compound, space group, functional, volume [Å³ per atom]
Fe7Pt2Pd5, P4/mmm, PBEsol, 13.3